| Compound | Space group | System | Method | Remark | Result | experimental value |
|---|---|---|---|---|---|---|
| LiY₃Mg₂ | P4/mmm | - | GGA-PBEsol | - | lowest optical phonon frequency at Γ (imaginary shown as negative) 79.14 cm^-1 | - |
| Sn₃Mg₂S₃Se₂ | R3̄m | - | PET-MAD-S 1.6 (machine-learned potential) | - | lowest optical phonon frequency at Γ (imaginary shown as negative) 29.65 cm^-1 | - |
| Ti2Co | I4/mmm | at 4 GPa | HSE | - | lowest optical phonon frequency at Γ (imaginary shown as negative) 237.0 cm^-1 | - |
| ordered Hg₀.₂₅Mg₀.₇₅O | P4̄m2 | - | r²SCAN | - | lowest optical phonon frequency at Γ (imaginary shown as negative) -33.98 cm^-1 | - |
| N | P1̄ | at a pressure of 2 GPa | PET-MAD-S 1.6+D3(BJ) (machine-learned potential) | doubtful: it relaxed to a cell whose proportions differ from the given one's by over 8% | lowest optical phonon frequency at Γ (imaginary shown as negative) 92.36 cm^-1 | - |
| ordered Zr₀.₅Ti₀.₅CoCuIn | P4̄m2 | under biaxial strain of +0.8% in the (110) plane | PET-MAD-S 1.6 (machine-learned potential) | - | lowest optical phonon frequency at Γ (imaginary shown as negative) 51.13 cm^-1 | - |
| ordered Al₀.₅Ga₁.₅SSe₂ | Cm | - | r²SCAN | - | lowest optical phonon frequency at Γ (imaginary shown as negative) 59.08 cm^-1 | - |
| Ag2ZnSiO4 | Pc | +0.5% uniaxial strain along [001] | r²SCAN | - | lowest optical phonon frequency at Γ (imaginary shown as negative) 40.30 cm^-1 | - |
| ordered HgSn₀.₅Ge₀.₅P₂ | I4̄ | same cell size and shape as Hg₂SnSiP₄ | GGA-PBEsol | - | lowest optical phonon frequency at Γ (imaginary shown as negative) 35.19 cm^-1 | - |
| ordered Cd₁.₅Hg₀.₅BeTe₃ | P3m1 | - | SevenNet-0+D3(BJ) (machine-learned potential) | - | lowest optical phonon frequency at Γ (imaginary shown as negative) 12.30 cm^-1 | - |
| H2SeCl | P1 | at 2 GPa | r2SCAN+D3(BJ) | - | lowest optical phonon frequency at Γ (imaginary shown as negative) 41.58 cm^-1 | - |
| Li₆NO₅I | F4̄3m | - | r²SCAN | - | lowest optical phonon frequency at Γ (imaginary shown as negative) 136.9 cm^-1; average ε∞ 3.021; n_avg (long-wavelength limit, mean over directions) 1.738; birefringence n∥ − n⊥ relative to the optic axis 0.000 | - |
| NbLaO₄ | P2/c | same cell size and shape as LuNbO₄ | GGA-PBEsol | - | lowest optical phonon frequency at Γ (imaginary shown as negative) 100.8 cm^-1; average ε∞ 5.392; n_avg (long-wavelength limit, mean over directions) 2.322 | unstrained NbLaO4 (fergusonite, C2/c): refractive index 2.094 (single crystal, middle principal value) |
| Ni₂FeTe₄ | C2/m | under biaxial strain of +3% in the (001) plane | r²SCAN | - | lowest optical phonon frequency at Γ (imaginary shown as negative) 49.75 cm^-1 | - |
| AgSrSi | P6₃/mmc | same cell size and shape as SrCuSi | PET-OMat-S (machine-learned potential) | - | lowest optical phonon frequency at Γ (imaginary shown as negative) 72.03 cm^-1 | - |
| ordered Mg₀.₂Hg₀.₈Se₀.₈Te₀.₂ | I4̄m2 | - | GGA-PBEsol | - | lowest optical phonon frequency at Γ (imaginary shown as negative) 15.28 cm^-1 | - |